* Sb2ZrO5 (space group Cmc21): DFT (PBEsol) E_form -2.07 eV/atom
* Nb₃VC₂Si₂ (space group Pm, #6): DFT (r2SCAN) E_form -0.54 eV/atom
* In₂Ga₂BSb₅ (space group I4̄m2, #119): DFT (r2SCAN) E_form 0.02 eV/atom
* Zr2CAs (space group R3m): PET-MAD-S 1.6 (machine-learned potential) E_form -1.17 eV/atom
* CoNiAl₂ (space group P4/mmm, #123): r²SCAN+rVV10 E_form -0.59 eV/atom
* Ag2ZnZrTe4 (space group I-4): rev-vdW-DF2 (remark: doubtful: it includes the strain energy of another functional's geometry) E_form -0.30 eV/atom
* Na₄Be₄AsP₃ (space group Imm2, #44): SOGGA11 E_form -0.60 eV/atom
* TaNb₂Te₆H₃ (space group Cm, #8): r²SCAN+D3(BJ) E_form -0.53 eV/atom
* Sr₂CdBi₂ (space group Cmc2₁, #36): PET-MAD-S 1.6 (machine-learned potential) E_form -0.90 eV/atom
* Au₈SnSi (space group P4̄2m, #111): DFT (r2SCAN) E_form 0.04 eV/atom
* CsRbLi2Se2 (space group P4mm): AM05 E_form -1.16 eV/atom
* SrBi₂SnO₆ (space group R3, #146): DFT-LDA (remark: doubtful: it includes the strain energy of another functional's geometry) E_form -2.04 eV/atom
* HfZn₂Si (space group P4/mmm, #123): optB88-vdW E_form -0.29 eV/atom
* ZrCu₃ (space group P6₃/mmc, #194): r²SCAN-L E_form -0.07 eV/atom
* VGa (space group Cmcm, #63): DFT (PBEsol) E_form -0.17 eV/atom
* Sr₃S₂Se (space group P3̄m1, #164): DFT-LDA E_form -2.40 eV/atom
* Ru₂GeAl (space group P4/mmm, #123): DFT (PBEsol) E_form -0.50 eV/atom
* LaYRu4 (space group F-43m): DFT (r2SCAN) E_form -0.17 eV/atom
* YAuOS (space group Cmme, #67): DFT-LDA E_form -2.18 eV/atom
* Ag2B2Te2SSe (space group C2): DFT (r2SCAN) E_form -0.04 eV/atom
* Ca₂PdO₄ (space group Cmmm, #65): DFT (PBEsol) E_form -2.06 eV/atom
* MoNAs (space group Cmc21): DFT (PBEsol) E_form -0.17 eV/atom
* SbB₃P₂As₂ (space group P3m1, #156): RPA@r²SCAN E_form -0.16 eV/atom
* TaNbN₂ (space group Pmm2, #25): DFT-LDA (remark: doubtful: it includes the strain energy of another functional's geometry) E_form -1.82 eV/atom
* Sr₂ZnCd₃Al₂Si₂ (space group C2, #5): PET-OMat-S (machine-learned potential) E_form -0.25 eV/atom
* SrNi₂Al (space group R3̄m, #166): DFT (PBEsol) E_form -0.32 eV/atom
* IrZnIn₂ (space group P6₃/mmc, #194): r²SCAN+SOC E_form -0.23 eV/atom
* CrGa₂O₄ (space group P3̄m1, #164): rVV10 E_form -1.81 eV/atom
* MoNiGa (space group Imma, #74): SOGGA E_form -0.30 eV/atom
* Al₆P₂As₃Sb (space group P3m1, #156): MS1 E_form -0.56 eV/atom
* CaMg₃Sb₂N₆ (space group P1, #1): DFT-LDA (remark: doubtful: it includes the strain energy of another functional's geometry) E_form -0.81 eV/atom
* Ba₂CaAl₂As₄ (space group C2/m, #12): r²SCAN+D3(BJ)-ATM E_form -1.17 eV/atom